Calculated properties

Ir4Si5 (P21/m), Cd substituting for Ir (next to 3 Ir and 7 Si), 1 in 16
functional: r2SCAN
ΔE_sub: 3.9 eV

Hf4GeC2Bi (#187), Sb_Ge, 1 out of 4
functional: vdW-DF3-opt1
remark: doubtful: it includes the strain energy of another functional's geometry
ΔE_sub: 0.3 eV